Simulation summary

TaMnB4 (R3m, #160), +1% biaxial strain in the (0001) plane
functional: PBEsol
volume: 8.8 Å³ per atom

MgHgTe2 (Fd-3m, #227)
functional: r2SCAN
ΔHf: -0.44 eV atom⁻¹

HfTiSi2 (P21/m, #11), +3% biaxial strain in the (100) plane, other dimensions held
functional: PBE
mean NN distance: 2.590 Å
smallest first-neighbour distance of silicon: 2.477 Å
longest Si bond length in the first coordination shell: 2.893 Å

CoRu2NiSi4 (Pm, #6)
functional: MACE-MPA-0 (machine-learned potential)
K0: 182 GPa

Ti4Nb4Si5Ge3 (Pm), -1.5% uniaxial strain along [100]
functional: PBE
DOS within ~0.4 eV of EF: 0.547 states/eV per atom

FePtGa2 (P4/mmm)
functional: SevenNet-l3i5 (machine-learned potential)
volume: 13.4 Å³ per atom

CoNi3Si4 (R3), +2% biaxial strain in the (0001) plane, other dimensions held
functional: LDA
DOS within ~0.2 eV of EF: 0.365 states/eV per atom

cadmoselite (CdSe)
functional: GW (G0W0@PBE)
computed smallest direct gap: 1.316 eV
experimental value: band gap 1.7 eV (bulk)

FePdB2 (Amm2, #38)
functional: SevenNet-0 (machine-learned potential)
remark: doubtful: it relaxed to a cell whose proportions differ from the given one's by over 8%
K0: 206 GPa

MgZnO2 (R-3m, #166)
functional: PBE
ΔHf: -1.98 eV atom⁻¹

LiPd2Sn (Fm-3m, #225)
functional: PBEsol
DOS within ~0.2 eV of EF: 0.397 states/eV per atom
avg. Fermi velocity vF: 8.691 10⁵ m/s
polycrystalline shear modulus in the Voigt-Reuss-Hill approximation: 24.34 GPa
Young's modulus E in the Hill approximation: 68.59 GPa
c11: 130.9 GPa
c12: 122.7 GPa

Sr2CrReO6 (Fm-3m, #225), -3.6% biaxial strain in the (111) plane
functional: PBEsol
remark: doubtful
DOS within ~0.2 eV of EF: 0.220 states/eV per atom
spin polarization P close to the Fermi level: -95.43 %
maximum spin magnetic moment on a single atom: 2.110 μB
total energy per atom referenced to zero strain: 32.91 meV per atom
half-trace of the in-plane stress tensor (compression negative): -12.71 GPa

LiSi2C4 (Amm2, #38)
functional: PET-OMAD-S (machine-learned potential)
volume: 12.1 Å³ per atom

Sc2InN3 (Immm)
functional: PET-OMat-S+D3(BJ) (machine-learned potential)
volume: 11.7 Å³ per atom

Li2TaSbO6 (R3)
functional: LDA
K0: 150 GPa

Mo4Se5S3 (Cm, #8)
functional: HSE06@PBE
computed smallest direct gap: 1.865 eV

BePbAs2 (R3m, #160)
functional: PET-MAD-S 1.6 (machine-learned potential)
c44: 29.59 GPa

InGaSe2, sheet, on the lattice of InGaS2
functional: r2SCAN
remark: doubtful
E_vac − E_VBM: 5.97 eV

Cd3ZnSe4 (P-43m), on the lattice of Cd3ZnS4
functional: PBE+D3(BJ)
computed band gap: 1.05 eV

Y2InN3 (P-3m1, #164), -1% uniaxial strain along [0001]
functional: PET-OMAD-S (machine-learned potential)
volume: 13.6 Å³ per atom

WMoN2Br2 (P-6m2), at 20 GPa
functional: r2SCAN
DOS within ~0.2 eV of EF: 0.562 states/eV per atom

Hf2Pb3C3Sn2 (R3m, #160), at 4 GPa
functional: LDA
unit-cell edge length a: 3.402 Å
unit-cell edge length c: 58.53 Å
mass per unit volume: 10.63 g cm⁻³
mean NN distance: 2.351 Å
smallest first-neighbour distance of lead: 2.168 Å
longest Pb bond length in the first coordination shell: 2.225 Å

OsTeSe (Pmn21, #31), on the lattice of FeTeSe
functional: PBEsol
polycrystalline shear modulus in the Voigt-Reuss-Hill approximation: 94.12 GPa
Young's modulus E in the Hill approximation: 251.5 GPa
Poisson's ratio (Voigt–Reuss–Hill average): 0.336
polycrystalline longitudinal sound velocity: 5.604 km s⁻¹
vt (polycrystal): 2.786 km s⁻¹

MoReS3Se (P3m1), +1.5% uniaxial strain along [1-100]
functional: PBE+D3(BJ)
mean transverse normal strain: -0.337 %